Simulation summary

Sn<sub>2</sub>Pt<sub>5</sub> [P4/mmm] was studied in DFT-HSE06, where its C33 equals 252.8 GPa, its C44 equals 87.35 GPa and its Poisson's ratio (Voigt–Reuss–Hill average) equals 0.341.

Zn<sub>8</sub>Hf [I4/mmm] was studied in DFT-PBEsol, where its C33 equals 159.3 GPa, its C44 equals 60.61 GPa and its Poisson's ratio (Voigt–Reuss–Hill average) equals 0.359.

Within DFT-PBEsol, AlHf<sub>2</sub>C MAX phase is found to have a C33 of 267.9 GPa, a C44 of 109.4 GPa, a Poisson's ratio (Voigt–Reuss–Hill average) of 0.191, an isotropic aggregate V<sub>P</sub> of 5.383 km s⁻¹, an aggregate shear-wave velocity V<sub>S</sub> of 3.326 km s⁻¹ and a Θ<sub>D</sub> (elastic) of 431.0 K.

Within DFT-PBEsol, Al<sub>2</sub>Ti<sub>2</sub>Hf [P4/mbm] is found to have a C33 of 184.9 GPa, a C44 of 101.3 GPa, a Poisson's ratio (Voigt–Reuss–Hill average) of 0.217, an isotropic aggregate V<sub>P</sub> of 6.063 km s⁻¹, an aggregate shear-wave velocity V<sub>S</sub> of 3.644 km s⁻¹ and a Θ<sub>D</sub> (elastic) of 464.6 K.

Within DFT-PBEsol, Sn<sub>6</sub>PdBa<sub>2</sub> [P-3m1] is found to have a C33 of 91.85 GPa, a C44 of 27.55 GPa, a Poisson's ratio (Voigt–Reuss–Hill average) of 0.258, an isotropic aggregate V<sub>P</sub> of 3.266 km s⁻¹, an aggregate shear-wave velocity V<sub>S</sub> of 1.867 km s⁻¹ and a Θ<sub>D</sub> (elastic) of 204.5 K.

Within DFT-HSE06, Ga<sub>4</sub>Co<sub>2</sub>Hf<sub>3</sub> [P-6] is found to have a C33 of 194.1 GPa, a C44 of 108.5 GPa and a Poisson's ratio (Voigt–Reuss–Hill average) of 0.287.

Ni<sub>8</sub>Ta<sub>5</sub> [R-3m] was studied in DFT-PBEsol, where its C33 equals 383.7 GPa, its C44 equals 32.21 GPa, its Poisson's ratio (Voigt–Reuss–Hill average) equals 0.370, its isotropic aggregate V<sub>P</sub> equals 4.912 km s⁻¹, its aggregate shear-wave velocity V<sub>S</sub> equals 2.230 km s⁻¹ and its Θ<sub>D</sub> (elastic) equals 317.1 K.

Within DFT-PBEsol, Cu<sub>2</sub>LaSrSb<sub>2</sub> [P-3m1] is found to have a C33 of 82.24 GPa, a C44 of 38.57 GPa, a Poisson's ratio (Voigt–Reuss–Hill average) of 0.248, an isotropic aggregate V<sub>P</sub> of 4.190 km s⁻¹, an aggregate shear-wave velocity V<sub>S</sub> of 2.424 km s⁻¹ and a Θ<sub>D</sub> (elastic) of 275.6 K.